At the r2SCAN level, Y2Ni2In [Cmmm, No. 65] shows a Bader partial charge averaged over Y sites of 1.59 e, a Bader partial charge averaged over Ni sites of -1.10 e and a Bader partial charge averaged over In sites of -0.97 e.
According to r2SCAN, Sc4PtSnO [Cmcm] has a Bader partial charge averaged over Sc sites of 1.56 e, a Bader partial charge averaged over Pt sites of -2.68 e, a Bader partial charge averaged over Sn sites of -2.06 e and a Bader partial charge averaged over O sites of -1.51 e.
At the r2SCAN level, beta-tin(II) tetraborate shows a Bader partial charge averaged over Sn sites of 1.55 e, a Bader partial charge averaged over B sites of 2.44 e and a Bader partial charge averaged over O sites of -1.62 e.
According to r2SCAN, SrAu7In2Si2 [C2/m, No. 12] has a Bader partial charge averaged over Sr sites of 1.50 e, a Bader partial charge averaged over Au sites of -0.71 e, a Bader partial charge averaged over In sites of 0.74 e and a Bader partial charge averaged over Si sites of 0.99 e.
According to r2SCAN, La9InSn2 [P4/mmm] has a Bader partial charge averaged over La sites of 0.61 e, a Bader partial charge averaged over In sites of -1.76 e and a Bader partial charge averaged over Sn sites of -1.85 e.
At the r2SCAN level, ordered VW0.2Mo0.8 [P4/mmm, No. 123] shows a Bader partial charge averaged over V sites of 0.66 e, a Bader partial charge averaged over W sites of -0.78 e and a Bader partial charge averaged over Mo sites of -0.63 e.
According to r2SCAN+rVV10, PaZrI6 [P-31m, No. 162] has a Bader partial charge averaged over Pa sites of 1.83 e, a Bader partial charge averaged over Zr sites of 1.58 e and a Bader partial charge averaged over I sites of -0.57 e.
According to r2SCAN, Y2RuGa2 [C2/m, No. 12] has a Bader partial charge averaged over Y sites of 1.59 e, a Bader partial charge averaged over Ru sites of -1.35 e and a Bader partial charge averaged over Ga sites of -0.92 e.
According to r2SCAN, Pb4Hf2Nb2O13 [P1, No. 1] has a Bader partial charge averaged over Pb sites of 1.38 e, a Bader partial charge averaged over Hf sites of 2.73 e, a Bader partial charge averaged over Nb sites of 2.89 e and a Bader partial charge averaged over O sites of -1.29 e.
At the r2SCAN+rVV10 level, C10H17BN4O5 [P21, No. 4] shows a Bader partial charge averaged over C sites of 0.65 e, a Bader partial charge averaged over H sites of 0.18 e, a Bader partial charge averaged over B sites of 2.00 e, a Bader partial charge averaged over O sites of -1.20 e and a Bader partial charge averaged over N sites of -1.37 e.
According to r2SCAN, ScPd4Ga [C2/m] has a Bader partial charge averaged over Sc sites of 1.63 e, a Bader partial charge averaged over Pd sites of -0.53 e and a Bader partial charge averaged over Ga sites of 0.47 e.
According to r2SCAN, KUO3Br [Cmcm] has a Bader partial charge averaged over K sites of 0.89 e, a Bader partial charge averaged over U sites of 2.96 e, a Bader partial charge averaged over O sites of -1.05 e and a Bader partial charge averaged over Br sites of -0.70 e.
At the r2SCAN level, SmCoSi2 [Cmcm, No. 63] shows a Bader partial charge averaged over Sm sites of 1.53 e, a Bader partial charge averaged over Co sites of -0.89 e and a Bader partial charge averaged over Si sites of -0.32 e.
At the r2SCAN+U level, ThPuBr6 [R-3, No. 148] shows a Bader partial charge averaged over Th sites of 2.45 e, a Bader partial charge averaged over Pu sites of 1.60 e and a Bader partial charge averaged over Br sites of -0.67 e.
According to r2SCAN, MgRhAs [P-62m, No. 189] has a Bader partial charge averaged over Mg sites of 1.67 e, a Bader partial charge averaged over Rh sites of -0.62 e and a Bader partial charge averaged over As sites of -1.04 e.
According to r2SCAN+rVV10, ordered Cs0.5Na0.5SnBr3 [R3, No. 146] has a Bader partial charge averaged over Cs sites of 0.87 e, a Bader partial charge averaged over Na sites of 0.88 e, a Bader partial charge averaged over Sn sites of 1.17 e and a Bader partial charge averaged over Br sites of -0.68 e.